Within GGA-PBEsol, MgYIr2Ge2 (P-3m1) is found to have a calculated energy band gap of 0.00 eV.
Within DD-r²SCANH, rhombohedral Al4C3 (biaxial ε∥ = +1.5%, (11-20) plane) is found to have a calculated energy band gap of 2.26 eV. As measured, unstrained Al4C3 (R-3m) has a band gap of 3.0 eV (approximate value).
Cr2O (P-3m1) (lattice fixed to that of V2O) was studied in HSE, where its calculated energy band gap equals 0.00 eV.
NbPd2Zn (I4/mmm) was studied in HSE, where its calculated energy band gap equals 0.00 eV.